With DFT-r2SCAN, we obtain for brittle cleavage along a (100) sheet of Cd solutes occupying Mo lattice sites in molybdenum (space group Im-3m, cubic) (Γ_Cd = 2.52 nm⁻² (1 per 4 primitive 2D cells), cell charge q = 0, cleaved between atomic planes spaced by 1.58 Å) (remark: this method missed its lab check; r2SCAN probably overstates the clean faces' magnetism) a segregation energy per Cd atom from the bulk to the relaxed fracture surface (negative for an embrittler) of -3.05 eV and a change in relaxed work of separation ΔW_sep/W_sep,0 relative to the pure crystal of -18.1 %.